ωB97M-V//ωB97X-D3(BJ) predicts that gaseous MoMeCl2 (name: dichloro(methyl)molybdenum) has an energy of the optimised cation relative to the vertically ionised molecule of -0.24 eV and an energy of the optimised anion relative to the vertically formed anion of -0.70 eV.
ωB97M-V//ωB97X-D3(BJ) predicts that gaseous [TaF5]2 (name: tantalum pentafluoride dimer) has an energy of the optimised cation relative to the vertically ionised molecule of -1.98 eV and an energy of the optimised anion relative to the vertically formed anion of -0.89 eV.
ωB97M-V//ωB97X-D3(BJ) predicts that gaseous GaH2(NHtBu) (name: (tert-butylamido)dihydridogallium) has an energy of the optimised cation relative to the vertically ionised molecule of -0.47 eV.
ωB97M-V//ωB97X-D3(BJ) predicts that gaseous SnBr2I (name: dibromoiodotin) has an energy of the optimised cation relative to the vertically ionised molecule of -0.82 eV and an energy of the optimised anion relative to the vertically formed anion of -0.72 eV.
ωB97M-V//ωB97X-D3(BJ) predicts that gaseous SiH2(NCMe) (name: (acetonitrile)dihydridosilicon) has an energy of the optimised cation relative to the vertically ionised molecule of -0.55 eV.
ωB97M-V//ωB97X-D3(BJ) predicts that gaseous SiI(OMe)3 (name: iodotrimethoxysilane) has an energy of the optimised cation relative to the vertically ionised molecule of -0.58 eV.
ωB97M-V//ωB97X-D3(BJ) gives gaseous Ge(NH2)2 (name: diamidogermanium) (remark: an electronic state is unsure) an energy of the optimised cation relative to the vertically ionised molecule of -0.60 eV.
ωB97M-V//ωB97X-D3(BJ) predicts that gaseous BI (name: boron monoiodide) has an energy of the optimised cation relative to the vertically ionised molecule of -0.23 eV and an energy of the optimised anion relative to the vertically formed anion of -0.21 eV.
ωB97M-V//ωB97X-D3(BJ) predicts that gaseous Ge(SiH3)4 (name: tetrakis(silyl)germane) has an energy of the optimised cation relative to the vertically ionised molecule of -0.93 eV.
ωB97M-V//ωB97X-D3(BJ) predicts that gaseous BiF (name: bismuth monofluoride) has an energy of the optimised cation relative to the vertically ionised molecule of -0.07 eV and an energy of the optimised anion relative to the vertically formed anion of -0.07 eV.
ωB97M-V//ωB97X-D3(BJ) gives gaseous HfCl2(OMe) (name: dichloro(methoxo)hafnium) an energy of the optimised cation relative to the vertically ionised molecule of -0.26 eV and an energy of the optimised anion relative to the vertically formed anion of -0.03 eV.
ωB97M-V//ωB97X-D3(BJ) predicts that gaseous Ag(allyl) (name: (allyl)silver) has an energy of the optimised cation relative to the vertically ionised molecule of -0.43 eV and an energy of the optimised anion relative to the vertically formed anion of -0.08 eV.
ωB97M-V//ωB97X-D3(BJ) predicts that gaseous SeCl3 (name: selenium trichloride) has an energy of the optimised cation relative to the vertically ionised molecule of -1.54 eV and an energy of the optimised anion relative to the vertically formed anion of -0.95 eV.
ωB97M-V//ωB97X-D3(BJ) predicts that gaseous Hf(NMe2)(OH)2 (name: (dimethylamido)dihydroxohafnium) has an energy of the optimised cation relative to the vertically ionised molecule of -0.21 eV and an energy of the optimised anion relative to the vertically formed anion of -0.10 eV.
ωB97M-V//ωB97X-D3(BJ) predicts that gaseous AlH2(OSiMe3) (name: dihydrido(trimethylsiloxo)aluminium) has an energy of the optimised cation relative to the vertically ionised molecule of -0.85 eV.
ωB97M-V//ωB97X-D3(BJ) predicts that gaseous ZnCl(dmp) (name: chloro(3-dimethylaminopropyl)zinc) has an energy of the optimised cation relative to the vertically ionised molecule of -0.77 eV.
ωB97M-V//ωB97X-D3(BJ) gives gaseous InMe(NEtMe) (name: (ethylmethylamido)(methyl)indium) an energy of the optimised cation relative to the vertically ionised molecule of -1.27 eV and an energy of the optimised anion relative to the vertically formed anion of -0.44 eV.
ωB97M-V//ωB97X-D3(BJ) predicts that gaseous Si(OH)(OMe)3 (name: hydroxytrimethoxysilane) has an energy of the optimised cation relative to the vertically ionised molecule of -0.75 eV.
ωB97M-V//ωB97X-D3(BJ) gives gaseous Co(NH2) (name: amidocobalt) (remark: spin-contaminated) an energy of the optimised cation relative to the vertically ionised molecule of -0.19 eV and an energy of the optimised anion relative to the vertically formed anion of -0.05 eV.
ωB97M-V//ωB97X-D3(BJ) predicts that gaseous OsO2Cl (name: chlorodioxoosmium) has an energy of the optimised cation relative to the vertically ionised molecule of -0.27 eV and an energy of the optimised anion relative to the vertically formed anion of -0.20 eV.
ωB97M-V//ωB97X-D3(BJ) predicts that gaseous SnH3Br (name: bromotrihydridotin) has an energy of the optimised cation relative to the vertically ionised molecule of -0.36 eV.
ωB97M-V//ωB97X-D3(BJ) predicts that gaseous ScCp (name: (cyclopentadienyl)scandium) has an energy of the optimised cation relative to the vertically ionised molecule of -0.06 eV and an energy of the optimised anion relative to the vertically formed anion of -0.06 eV.
ωB97M-V//ωB97X-D3(BJ) predicts that gaseous Ru(cod)(CO)3 (name: tricarbonyl(1,5-cyclooctadiene)ruthenium) has an energy of the optimised cation relative to the vertically ionised molecule of -0.93 eV.
ωB97M-V//ωB97X-D3(BJ) predicts that gaseous InCl(PH3) (name: chloro(phosphine)indium) has an energy of the optimised cation relative to the vertically ionised molecule of -0.62 eV and an energy of the optimised anion relative to the vertically formed anion of -0.12 eV.
ωB97M-V//ωB97X-D3(BJ) predicts that gaseous AsMe2Ph (name: dimethyl(phenyl)arsine) has an energy of the optimised cation relative to the vertically ionised molecule of -0.86 eV.
ωB97M-V//ωB97X-D3(BJ) predicts that gaseous RuH(PF3)3 (name: hydridotris(trifluorophosphine)ruthenium) has an energy of the optimised cation relative to the vertically ionised molecule of -1.03 eV and an energy of the optimised anion relative to the vertically formed anion of -0.69 eV.
ωB97M-V//ωB97X-D3(BJ) gives gaseous MoCp2Me2 (name: bis(cyclopentadienyl)dimethylmolybdenum) an energy of the optimised cation relative to the vertically ionised molecule of -0.27 eV.
ωB97M-V//ωB97X-D3(BJ) predicts that gaseous RuCl2(OH) (name: dichloro(hydroxo)ruthenium) (remark: a ground state's spin is unsure) has an energy of the optimised cation relative to the vertically ionised molecule of -0.47 eV and an energy of the optimised anion relative to the vertically formed anion of -0.50 eV.
ωB97M-V//ωB97X-D3(BJ) gives gaseous Hf(OEt)4 (name: tetraethoxohafnium) an energy of the optimised cation relative to the vertically ionised molecule of -0.59 eV.
ωB97M-V//ωB97X-D3(BJ) gives gaseous CFBr2I (name: dibromofluoroiodomethane) an energy of the optimised cation relative to the vertically ionised molecule of -0.24 eV and an energy of the optimised anion relative to the vertically formed anion of -0.95 eV.
ωB97M-V//ωB97X-D3(BJ) gives gaseous NiOBr (name: bromooxonickel) (remark: spin-contaminated) a change in cation energy upon geometry optimization from the neutral structure (cation rearranges) of -0.81 eV.
ωB97M-V//ωB97X-D3(BJ) gives gaseous Ru(allyl)2(CO) (name: bis(allyl)(carbonyl)ruthenium) an energy of the optimised cation relative to the vertically ionised molecule of -1.11 eV and an energy of the optimised anion relative to the vertically formed anion of -0.33 eV.